Compound & Symmetry & Case & Theory & Result & observed \\
\hline
ZnGeTeO$_6$ & P312, trigonal & - & HSE06 & computed direct gap E$_g$^dir 4.24 eV; ρ$_{calc}$ 6.16 g cm⁻³; signed distance to the hull of all other phases (positive above) -2 meV per atom & - \\
BHS$_2$ & Cc, monoclinic & - & r2SCAN & ρ$_{calc}$ 2.26 g cm⁻³; signed distance to the hull of all other phases (positive above) 78 meV per atom; cohesive energy of the solid 3.94 eV atom⁻¹ & - \\
CsLiO & P21/c & - & r2SCAN & pressure coefficient of the mean refractive index 53.49 10⁻³ per GPa; maximum stress-optic coefficient 44.12 per TPa; maximum Brillouin figure of merit n⁷p²/(ρv) 198.5 10⁻⁹ m² s/kg & - \\
AgAlTe$_2$ & P$\bar{4}$m2, tetragonal & - & at 0 K, r2SCAN & max. clamped EO coefficient r$_{ij}$ 3.23 pm/V; largest product of refractive index cubed and clamped Pockels coefficient 67.5 pm/V; constant-strain n³r normalised by the permittivity along the field for the most favourable direction 7.10 pm/V & - \\
PbO & Pnma, orthorhombic & - & r2SCAN+rVV10 & enthalpy of formation -1.2 eV atom⁻¹ & PbO (litharge, P4/nmm): formation enthalpy = -217.3 kJ/mol (298 K) \\
In$_2$TeSe$_2$ & Cc, monoclinic & - & r2SCAN+rVV10 & enthalpy of formation -0.6 eV atom⁻¹ & - \\
MgCuGe & P4/nmm & wavelength: 300, thickness: 10 & PBEsol, for the best-conducting or the mean polarisation & lowest plasmon excitation energy (polarization-averaged or polarized along the best-conducting direction) 2.00 eV & - \\
CsAgI$_2$ & Cmcm, orthorhombic & - & r2SCAN+rVV10 & net spin moment 0.0 Bohr magnetons per atom & - \\
Mg$_2$Ti$_4$C$_3$O$_3$ & C2/m, monoclinic & - & r2SCAN & computed bandgap energy 0.0 eV & - \\
CsSi$_4$(SeH)$_3$Se$_7$ & R3, rhombohedral & - & r2SCAN & enthalpy of formation -0.5 eV atom⁻¹ & - \\
Li$_2$BeB & P$\bar{3}$m1, trigonal & - & PBE & net spin moment 0.0 Bohr magnetons per atom & - \\
TlBa2TeO6 & Fm-3m & - & PBEsol & net spin moment 0.0 Bohr magnetons per atom & - \\